Computed values

With r2SCAN+rVV10, we obtain for KMn4As3 (potassium manganese arsenide) in P4/mmm a holes' distance to the next band at their edge of 0.00 eV, an electrons' least distance to the next band, among the states near their edge of 0.00 eV and a holes' least distance to the next band, among the states near their edge of 0.00 eV.

Calculations on NbO4Cl in Cm with r2SCAN+rVV10 yield a volume of 15 Å³/atom.

Calculations on Zr2CBr2 in P-3m1 with r2SCAN+rVV10 yield a density of 5.87 g/cm³, an energy above competing phases of -105 meV/atom, a cohesive energy of 5.99 eV/atom and a states at Fermi level of 0.23 per eV per atom.

With r2SCAN+rVV10, we obtain for Rb2PdSe2 (rubidium palladium selenide) in Immm a Fröhlich coupling α of the electrons of 1.77, a binding of the electrons' large polaron of 28.4 meV, a mean energy of the longitudinal polar phonons of 16 meV and a static permittivity behind the polarons of 8.6.

With r2SCAN+rVV10 with independent particles and r2SCAN+rVV10's gap, where absorption reaches 1 per μm, we obtain for MgKSiP2 in C2/m a photon energy at which absorption reaches 1 per μm of 1.53 eV.

Calculations on intermetallic YAcIn in P6_3/mmc with PET-OMat, harmonic, on a structure that the potential relaxed and DFT didn't yield a lowest optical phonon at Γ (negative if imaginary) by a learned potential of 42 cm⁻¹, a highest phonon at Γ without the LO shift by a learned potential of 121 cm⁻¹, a lowest phonon among the waves that double the cell (negative if imaginary) by a learned potential of -31 cm⁻¹, a most imaginary phonon (negative, or 0 if there is none) by a learned potential of -31 cm⁻¹ and a top of the phonon spectrum by a learned potential of 127 cm⁻¹.

Calculations on MgSnTe2 (magnesium tin telluride) in P3m1 with r2SCAN+rVV10 yield a formation energy of -0.6 eV/atom.

With an independent-particle absorption spectrum (r2SCAN+rVV10, shifted to HSE06's gap), we obtain for Ca2HfTiN4 in Pmm2 a birefringence at 589 nm of 0.131, a refractive index at 589 nm of 2.78 and a calculated height of the onset of absorption above the band gap of 0.06 eV.